Simulation summary

| Crystal | Case | Functional | Remark | Activation barrier relative to the adsorbed reactant [eV] |
|---|---|---|---|---|
| cleavage of NH2* into NH* and H* on Ru(0001) with 9.8 NH per nm² preadsorbed | in-plane cell area 1.02 nm² | rev-vdW-DF2 | this method missed its lab check on clean surfaces' barriers; the layer rearranges into a higher form than its reference, and a lower one may exist; the barrier may be too high, as the path starts above the reactants' lowest state | 1.12 |